hexagonal Ca9TeSe2C9 (P-62m) by DD-RSH-CAM => computed band gap 2.2 eV